Simulation summary

At the r2SCAN level, CaH4P2O8 (P-1, #2) shows a ΔHf of -2.08 eV atom⁻¹. In experiments on it, the formation enthalpy is -744.4 kcal/mol, or -2.152 eV/atom (298 K, precipitated). According to r2SCAN, Sc3Sb2N2 (P-3m1, #164) has a ΔHf of -1.42 eV atom⁻¹. According to r2SCAN, L12 Zr3Al has a ΔHf of -0.31 eV atom⁻¹. At the r2SCAN level, LaMgSiO4F (C2/c, #15) shows a ΔHf of -3.51 eV atom⁻¹. According to r2SCAN, YMn2B2C (I4/mmm, #139) has a ΔHf of -0.39 eV atom⁻¹. At the r2SCAN+rVV10 level, Ta8As3Se (P4mm, #99) shows a ΔHf of -0.46 eV atom⁻¹. At the r2SCAN+rVV10 level, Cs2HfI4Cl2 (C2/m, #12) shows a ΔHf of -1.77 eV atom⁻¹. According to r2SCAN+rVV10, ThNi3 (Immm, #71) has a ΔHf of -0.33 eV atom⁻¹.